Calculated properties

Compound, Symmetry, Case, Method, Remark, Result
the reaction HCO* → CH* + O* on Si-terminated Mo3Si(110) precovered with 17.7 Si per nm², -, 1.35 nm² cell, rev-vdW-DF2, this method missed its lab check on clean surfaces' barriers; the surface itself rearranges; the search may have missed a lower arrangement of the layer, "barrier height from the adsorbed reactant to the transition state 0.37 eV; transition-state energy relative to that on the clean surface, both referenced to the gas phase -0.26 eV"
hydroxylated monoclinic HfO2(-111) with 2.3 terminal OH and 2.3 bridging OH per nm², -, "recoil ejection of OH from the surface, kick along the outward normal to the group OH as a whole, which has 2 O-Hf bonds to the surface and whose O lies 1.22 Å below the highest atom, 1.31 nm² cell at 0 K, one trajectory after a recoil of 8.009 eV", r2SCAN molecular dynamics, -, ΔE_pot(t = 5.77 fs) 1.19 eV; ΔE_pot(t = 12.19 fs) 2.93 eV; ΔE_pot(t = 19.66 fs) 4.29 eV; ΔE_pot(t = 28.43 fs) 5.31 eV; ΔE_pot(t = 38.65 fs) 5.83 eV; ΔE_pot(t = 50.05 fs) 6.08 eV
an N vacancy near the interface of SiO2 on Si3N4 (model 2), -, "6.3 Å into the amorphous Si3N4 from interface 2, at a site bonded to 3 Si", HSE06, one site in one model; the glass itself may hold the carrier; the defect moves or rebonds away from this site; not converged with the cell's size; this method missed its lab check, thermodynamic charge-state transition energy (-1/-3) measured from the valence band top of amorphous Si3N4 4.09 eV; (-1/-3) charge transition level below the CBM of amorphous Si3N4 0.35 eV; thermodynamic charge-state transition energy (-1/-3) measured from the valence band top of amorphous SiO2 6.70 eV; (-1/-3) charge transition level below the CBM of amorphous SiO2 0.77 eV
amorphous Ga-Zn oxide (Ga:Zn = 1:2), -, "O atom (bonded to 4 Zn; 2.72 Å from the defect) at interstitial H (charge -1; as H on metal; nearest metals Zn at 1.7 Å, Zn at 1.8 Å, Zn at 2.7 Å, Zn at 3.0 Å and Zn at 3.3 Å)", r2SCAN, "not checked against measurements; a learned potential made the glass; usually not the lowest form at this charge; includes a lasting rearrangement of the glass; without the cell's charged background, about 0.2 eV higher per unit of positive charge; with the core hole its sign may differ", "O 1s XPS binding energy shift (initial-state approximation) referenced to the mean of all O sites in the defect-free film -0.05 eV; O 1s BE shift (initial state only, same atom, defective minus pristine) 0.01 eV"
amorphous indium zinc oxide with an atomic In:Zn ratio of 5:1, -, "In atom (bonded to 6 O; to 5 O without the defect; 3.71 Å from the defect) at an O vacancy with one H 3.4 Å away (charge -1; as H on metal; the missing O was bonded to 3 In and 1 Zn; the metals nearest to the vacant site are In at 1.7 Å, In at 2.0 Å, In at 2.4 Å, In at 2.5 Å and Zn at 3.7 Å)", HSE06 on r2SCAN geometries, "such values missed their lab check, which had only other elements; a learned potential made the glass; the structure isn't a minimum in HSE06; it may ionize in a larger cell; metals trap two of the electrons, and in HSE06 such forms are almost never as stable as charge +1", ¹¹⁵In C_Q -352 MHz
gas-phase oxidative addition of HF to RhH(CO)3 to form RhH2F(CO)3, -, -, ωB97X-D3(BJ), -, reaction entropy change ΔS at 298 K and a pressure of 1 bar -138.1 J/(mol K); change in zero-point energy on reaction 7.1 kJ mol⁻¹
SiH3 on O-precovered Ru(10-15) (8.9 O/nm²), -, 1.35 nm² cell, rev-vdW-DF2, "the layer rearranges into a higher form than its reference, and a lower one may exist; the search may have missed a lower arrangement of the layer", net Bader charge of the adsorbate 0.23 e; adsorption-induced work function change -0.29 eV; largest harmonic frequency of the adsorbed species 2157 cm^-1
3C-SiC (F-43m) with Ti on 3.12% of the Si sites (1.5×10²¹ cm⁻³), -, "periodic array of neutral dopants, at the undoped r2SCAN lattice, no spin-orbit coupling", TASK on r2SCAN geometries, the same calculation in HSE06 missed its lab check, computed ΔEg on doping (host-like band edges) 0.108 eV
P-for-Mo substitution at the coincidence interface of O-terminated α-quartz SiO2(0001) on tetragonal MoSi2(110), -, "one solute atom per 1.59 nm², matched at 9:7 surface cells, rotated by 19°, SiO2 strained by 4.4% and 4%", r2SCAN, "not checked against measurements; an idealized interface, with no sites tried inside the SiO2; the partner has distorted", "solute binding energy at the most stable site relative to a substitutional site in bulk MoSi2, negative if bound -6.69 eV"
α-quartz silica, -, "Mg_Si-Li_i complex, net spin 2 μB at charge +1 and 1 μB at charge 0", HISS, "the spin is unsure; such barriers missed their lab check, and real ones can be far lower", Marcus barrier for hole capture in charge state 0 0.01 eV
InGaZnO4, P2/m, "Tc on Ga's site, Ga and Zn ordered in rows, charge 0, spin 2, about Cs symmetry, nucleus: O with 1 Ga at 1.84 Å, 1 Zn at 1.99 Å and 1 Tc at 2.03 Å, 2.03 Å from the atom with the most spin, mean of 2 alike", HSE06, -, isotropic ¹⁷O HFCC -9.24 MHz; ¹⁷O anisotropic hfi parameter (A∥ − a)/2 1.12 MHz; ¹⁷O quadrupole coupling constant 4.02 MHz; EFG asymmetry (Vxx − Vyy)/Vzz 0.50; atomic spin population (Voronoi partitioning) 0.148 electrons; spin-up minus spin-down s occupation in the atom's PAW sphere 0.004 electrons
cubic hafnium nitride, Fm-3m, "Zr diffusing by the vacancy mechanism, on Hf's site, paired with a vacancy of Hf", optB86b-vdW on r2SCAN geometries, not checked against measurements, binding energy of the solute–vacancy pair (positive values mean binding) -0.01 eV
the reaction SiH4* → SiH3* + H* on Ir(211) precovered with 1.6 hfac per nm², -, "1.82 nm² cell, hfac: hexafluoroacetylacetonate", RPBE//rev-vdW-DF2, "it may split as it lands; the saddle is mainly another motion than the bond's breaking; a reactant or product has no intact minimum; the reactant is unbound in this method, so this means little", barrier height from the adsorbed reactant to the transition state 0.77 eV
Al-for-Si substitution near the Si4O5N2/Si(001) interface, -, "1.5 Å into the amorphous Si4O5N2 from interface 2, at a site bonded to 1 N + 3 O", r2SCAN, one site in one model; shallow levels aren't counted, Fermi-level-independent charge state within the band gap of Si -1 e
wurtzite beryllium oxide, -, K_i, G0W0 from r2SCAN + r2SCAN relaxation energies, a lower state may be missing; the carriers may be the host's own; the host's gap may be too narrow; the carriers probably lie mostly on the host's atoms; not converged with the cell's size; not checked against measurements, E(+/0) - E_VBM 8.18 eV
gas-phase dissociation In(OH)(Me-amd)2 → In(OH)(Me-amd) + Me-amd, -, "Me-amd: N,N'-dimethylacetamidinato", B2GP-PLYP-D3(BJ)//ωB97X-D3(BJ), not checked against measurements, dissociation energy at 0 K 3.44 eV